Computed values

Calculations on a Bi atom (bonded to 3 O) of gaseous tris(tert-butoxo)bismuth (Bi(OtBu)3) (isolated molecule) with r²SCAN+rVV10 yield a shortest Bi–O bond of 2.05 angstrom and a longest Bi–O bond of 2.09 angstrom.